According to r2SCAN+rVV10, a capacitor stack at 0 V (film: wurtzite Al$_{0.75}$Y$_{0.25}$N (0001), both electrodes: Co (0001)) (8 cation planes thick, ordered alloy with zigzag chains of the rarer cation, hcp Co strained to fit the film, abrupt single-domain model, at the interface that the polarization points away from) (remark: not checked against measurements) has an areal number density of film N to electrode Co contacts of 21.5 per nm², a min. contact length (film N to electrode Co) of 2.07 Å, a mean contact distance d(N_film–Co_electrode) of 2.14 Å, an areal number density of film Al to electrode Co contacts of 13.4 per nm², a min. contact length (film Al to electrode Co) of 2.58 Å and a mean contact distance d(Al_film–Co_electrode) of 2.67 Å.